Calculated properties

| Compound | Symmetry | Case | Functional | Remark | Ballistic conductance per unit width for a Fermi level shift of -0.2 eV [G₀/nm] | Ballistic conductance per unit width for a Fermi level shift of -0.1 eV [G₀/nm] | Ballistic conductance per unit width for a Fermi level shift of +0.1 eV [G₀/nm] | Ballistic conductance per unit width for a Fermi level shift of +0.2 eV [G₀/nm] |
|---|---|---|---|---|---|---|---|---|
| cubic RuAl | Pm-3m, no. 221 | self-supporting film (orientation (110), thickness 1.05 nm), slab of 5 atomic layers, ordered N adlayer (7.9 atoms/nm²) on the top surface, 300 K, transport along [1-10] | DFT (r2SCAN) | not checked against measurements; magnetic here, unlike the bulk, perhaps spuriously; functionals differ widely on its moments | 9.49 | 8.82 | 6.02 | 5.05 |